rev-vdW-DF2 predicts that Pd₃Cu₃Sn₂ (Pmmm, #47) (remark: doubtful: it includes the strain energy of another functional's geometry) has a heat of formation of -0.28 eV atom⁻¹.
PBEsol gives ordered In₀.₆Ga₀.₄P (P4/mmm, #123) a heat of formation of 0.08 eV atom⁻¹.
HSE06 predicts that Ag₃InAl₂Se₆ (I4̄2d, #122) has a heat of formation of -0.70 eV atom⁻¹.
GAM predicts that TiW₂NiSi₄ (Pm, #6) (remark: doubtful: it includes the strain energy of another functional's geometry) has a heat of formation of -0.60 eV atom⁻¹.
MACE-MPA-0 (machine-learned potential) gives Ba2AgB2Se6 (C2/m) a heat of formation of -0.83 eV atom⁻¹.
HSE06 gives WSi (P4/nmm, #129) (remark: doubtful: it includes the strain energy of another functional's geometry) a heat of formation of -0.26 eV atom⁻¹.
SevenNet-0 (machine-learned potential) predicts that Ru₂BiO₆ (P3̄1m, #162) has a heat of formation of -1.06 eV atom⁻¹.
r²SCAN predicts that SnPt3Te8 (P2/m) has a heat of formation of -0.36 eV atom⁻¹.
GAM gives Cu₂CdGeSe₂Te₂ (C2, #5) a heat of formation of -0.18 eV atom⁻¹.
r²SCAN gives Cd2CoSn (P63/mmc) a heat of formation of 0.16 eV atom⁻¹.
MS1 gives Zr2CoSi2 (Immm) (remark: doubtful: it includes the strain energy of another functional's geometry) a heat of formation of -0.80 eV atom⁻¹.
PBEsol predicts that Ta₃W₂Mo₄ (P3̄m1, #164) has a heat of formation of -0.13 eV atom⁻¹.
MACE-MPA-0 (machine-learned potential) predicts that CoCu₅ (P2/m, #10) has a heat of formation of 0.08 eV atom⁻¹.
PET-OMat-S (machine-learned potential) gives Fe₂Co₃In (C2/m, #12) a heat of formation of 0.11 eV atom⁻¹.
N12 gives TiMnSb (P4/nmm, #129) a heat of formation of -0.47 eV atom⁻¹.
PBEsol predicts that Pt3Ni4Cu (I4/mmm) has a heat of formation of -0.06 eV atom⁻¹.